Calculated properties

When the (0001) facet of trigonal GaInMgF6 (No. 149) (terminated by a half-occupied layer of In, with 3 F beneath) is calculated with r2SCAN meta-GGA, the mean tensile surface stress (τ11 + τ22)/2 is 0.1 N/m. We ran r2SCAN meta-GGA on the (10-14) facet of rhombohedral Cu4BaAs2 (No. 166) (Cu-terminated, with Cu and As beneath) and found that its mean tensile surface stress (τ11 + τ22)/2 is 0.4 N/m. We ran r2SCAN meta-GGA on the (001) facet of orthorhombic RuTmGe (No. 62) (Tm-terminated, with Ge beneath) and found that its mean tensile surface stress (τ11 + τ22)/2 is 2.2 N/m. When the (001) facet of triclinic C24H22Na2O12P4 (No. 2) (Na-terminated, with O beneath) is calculated with r²SCAN+rVV10, the mean tensile surface stress (τ11 + τ22)/2 is -0.2 N/m. We ran r2SCAN meta-GGA on the (001) facet of monoclinic Cu3AgF9 (No. 11) (terminated by 2 F, with Ag beneath) and found that its mean tensile surface stress (τ11 + τ22)/2 is 0.3 N/m. We ran r2SCAN meta-GGA on the (100) facet of CaF2-type Ga2Pt (terminated by a half-occupied layer of Ga, with Pt beneath) and found that its mean tensile surface stress (τ11 + τ22)/2 is 0.3 N/m. We ran r2SCAN meta-GGA on the (001) surface of Ga2TiO5 (Cmcm) (ending in Ga over O) and found that its mean tensile surface stress (τ11 + τ22)/2 is 0.3 N/m. When the (110) facet of tetragonal Ti2OF5 (No. 139) (terminated by a half-occupied layer of F, with Ti2OF3 beneath) is calculated with r2SCAN meta-GGA, the mean tensile surface stress (τ11 + τ22)/2 is 1.2 N/m.